First-principles data

4H-SiC, F interstitial paired with a substitutional S impurity at the C site, 4H polytype, charge 0, spin 1/2, on the hexagonal site of C, about Cs symmetry, nucleus: F with 3 Si at 1.88 to 1.95 Å, part of the defect, 4.38 Å from the atom with the most spin by r²SCAN on HSE06 geometries (remark: probably depends on the cell's size; in a test radical the isotropic part was over 25% off the all-electron value) => isotropic ¹⁹F hyperfine coupling constant 4.70 MHz, ¹⁹F axial hyperfine parameter (A∥ − a_iso)/2 2.94 MHz
ordered Mg₀.₇₅Cd₀.₂₅Te (space group No. 215), substitutional Rh impurity at the Mg site, chemically ordered alloy by DD-RSH-CAM => FWHM at room temperature of the luminescence from hole capture by a centre of charge -1 0.31 eV